{"compound": "germanium", "space_group": "Fd-3m", "system": "Sb replacing Ge at the coherent twin interface with (111) twin plane, in the q = +1 charge state", "method": "r2SCAN (VASP)", "Q_Bader(Sb), site nearest the fault plane [e]": 0.0, "d_min(Sb–Ge) at the site closest to the fault plane [Å]": 2.637, "Sb off-site displacement (site nearest the fault plane) [Å]": 0.00, "Bader charge of Sb far from the fault [e]": 0.0, "shortest Sb–Ge bond length far from the fault [Å]": 2.635, "Sb off-site displacement (far from the fault plane) [Å]": 0.00}